First-principles data

Zr4Pt4SnGeSi2 in Pm by hybrid DFT (HSE06) => density 9.826 g/cm³, mean distance to the nearest neighbour 2.628 Å, lattice constant a 7.562 Å, lattice constant b 4.364 Å, lattice constant c 7.566 Å, β of the conventional cell 109.5 °
CsCl-type IrAl, Au_Al, substitution level 1/16 by r2SCAN+D3(BJ)-ATM => substitution energy 3.3 eV